First-principles data

Ta10Ga5GeC2 (Amm2) | r²SCAN | bulk modulus: 212 GPa
CdZnSbAs (Pca21) | r²SCAN | density: 6.48 g/cm³ | energy above competing phases: 51 meV/atom | cohesive energy: 2.10 eV/atom
Sc3NiC4 (Immm), spin-orbit: if heavy | r²SCAN | phonon-limited resistivity at 300 K along the best direction in r2SCAN, with any correction for spin-orbit coupling: 21.55 μΩ cm | ratio of the highest to the lowest resistivity by direction in r2SCAN, with any correction for spin-orbit coupling: 4.22 | phonon-limited resistivity at 77 K by Ziman's formula in r2SCAN, with any correction for spin-orbit coupling: 1.57 μΩ cm | rise of the phonon-limited resistivity with temperature at 300 K in r2SCAN, with any correction for spin-orbit coupling: 0.484 % per K | Drude lifetime of the electrons at 300 K in r2SCAN, with any correction for spin-orbit coupling: 20.4 fs | plasma energy in r2SCAN, with any correction for spin-orbit coupling: 2.63 eV
In7GaSe8 (R3m), (0001) face | r²SCAN | surface energy: 0.03 J/m2
PbPoO3 (R3c) | HSE06 with spin-orbit coupling | valley splitting of the valence edge in HSE06: 0.000 meV | share of Rashba's pattern in the conduction edge's spins in HSE06: 0.00 % | share of Rashba's pattern in the valence edge's spins in HSE06: 0.00 %
NaInGeO4 (Pnma) | HSE06 | formation energy: -1.77 eV/atom
Mn2Ni8Ga3Al2Si (R3m) | r²SCAN (remark: the magnetic order is undecided) | largest atomic moment: 3.59 μB | magnetisation: 0.00 T | size of the spin polarisation at Fermi level: 0.00 % | lead of parallel spins over the best other order: -41 meV per magnetic atom
Cs2Cd2Te3 (C2/c) | r²SCAN | density: 4.94 g/cm³ | energy above competing phases: 35 meV/atom | cohesive energy: 2.41 eV/atom
TlHg2Cl5 (P21/m), (011) face | r2SCAN+rVV10 | surface energy: 0.19 J/m2
KBa5Hf5NbO18 (Pmmm) | r²SCAN | density: 7.72 g/cm³ | energy above competing phases: 1 meV/atom | cohesive energy: 6.85 eV/atom
Ca2Mg2Zn15 (R-3m) | r²SCAN | formation energy: -0.20 eV/atom
Na4ZnP2 (R-3m) | r2SCAN+rVV10 | density: 2.12 g/cm³ | energy above competing phases: 19 meV/atom | cohesive energy: 2.39 eV/atom
wurtzite zinc telluride (P63mc) | HSEsol | static dielectric constant: 9.6 [experiment: ZnTe (zincblende, F-43m): static permittivity 10.1 (single crystal, clamped)]
Cs2AgNbTe4 (P-1) | r2SCAN+rVV10 | shear modulus: 8 GPa | Young's modulus: 21 GPa
Gd3Y5O12 (P1) | r²SCAN (remark: the magnetic order is undecided) | magnetic moment: 0.35 μB/atom
BaSm2PtO5 (P4/mbm) | r²SCAN | density: 8.96 g/cm³ | energy above competing phases: -33 meV/atom
NaCu5S3 (P6322) | r2SCAN+rVV10 | volume: 15.7 Å³/atom
Sc3Ti5N8 (R-3m) | isotropic Eliashberg theory in r2SCAN | superconducting temperature by isotropic Eliashberg theory in r2SCAN: 3.7 K
Y2Sc2Te3Se2S2 (P2/m) | AMSET without the carriers' screening of phonons (r2SCAN's bands fitted to HSE06's, with spin-orbit coupling) | share of polar phonons in the pure crystal's scattering of holes at 600 K: 79 % | ratio of the best axis's peak power factor with holes at 600 K by AMSET to the worst axis's at that doping: 1000 | peak power factor with holes at 600 K by AMSET along the best axis: 11.7 μW/(cm K²) | conductivity with 10¹⁹ holes per cm³ at 600 K by AMSET: 9 S/cm | mobility with 10¹⁹ holes per cm³ at 600 K by AMSET: 5 cm²/(V s)
Ag4Pd4Au2Po4Te7 (C2/m) | r²SCAN | volume: 24.8 Å³/atom
KNaSb2Se4 (P2/c) | r2SCAN+rVV10 | formation energy: -0.78 eV/atom
Ca2In2O5 (Pnma) | r²SCAN | magnetic moment: 0.00 μB/atom
Ruddlesden-Popper Ba2ZrO4 (I4/mmm) | r²SCAN | shear modulus: 59 GPa | Young's modulus: 152 GPa
PaB12 (Fm-3m), (311) face | r²SCAN | surface energy: 3.10 J/m2